| crystal | theory | remark | result |
|---|---|---|---|
| gas-phase reaction ZrFCl3 → ZrFCl2 + Cl | r²SCAN-D4//PBE0-D3(BJ) | not checked against measurements | bond dissociation enthalpy at 298 K 485.8 kJ mol⁻¹ |
| gas-phase reaction SnH3(NMe2) → SnH2(NMe2) + H | PBE0-D3(BJ) | - | bond dissociation enthalpy at 298 K 280.3 kJ mol⁻¹; molar reaction entropy Δ_rS_m at 298 K and 1 bar 116 J/(mol K) |
| gas-phase reaction GeH(NMe2)3 → GeH(NMe2)2 + NMe2 | CCSD(T)//PBE0-D3(BJ) | not checked against measurements | bond dissociation enthalpy at 298 K 317.2 kJ mol⁻¹ |
| gas-phase reaction GaHMe2 → GaMe2 + H | ωB97M-V//PBE0-D3(BJ) | not checked against measurements | bond dissociation enthalpy at 298 K 337.3 kJ mol⁻¹; ΔG (298 K, 1 bar) 303 kJ mol⁻¹; ΔG (500 K, 1 bar) 279 kJ mol⁻¹; ΔG (700 K, 1 bar) 254 kJ mol⁻¹ |
| gas-phase reaction AlMe2(StBu) → AlMe2 + StBu | CCSD(T)//PBE0-D3(BJ) | not checked against measurements | bond dissociation enthalpy at 298 K 386.6 kJ mol⁻¹ |
| the gas-phase reaction AuMe(PMe3) → AuMe + PMe3 | ωB97M-V//PBE0-D3(BJ) | this method missed its lab check | bond dissociation enthalpy at 298 K 190.6 kJ mol⁻¹; ΔG (298 K, 1 bar) 147 kJ mol⁻¹; ΔG (500 K, 1 bar) 115 kJ mol⁻¹; ΔG (700 K, 1 bar) 84 kJ mol⁻¹ |
| gas-phase reaction ScCl2(OMe) → ScCl2 + OMe | PBE0-D3(BJ) | not checked against measurements | bond dissociation enthalpy at 298 K 467.3 kJ mol⁻¹; molar reaction entropy Δ_rS_m at 298 K and 1 bar 141 J/(mol K) |
| gas-phase reaction V(OiPr)4 → V(OiPr)3 + OiPr | ωB97M-V//PBE0-D3(BJ) | not checked against measurements | bond dissociation enthalpy at 298 K 340.4 kJ mol⁻¹; ΔG (298 K, 1 bar) 275 kJ mol⁻¹; ΔG (500 K, 1 bar) 229 kJ mol⁻¹; ΔG (700 K, 1 bar) 183 kJ mol⁻¹ |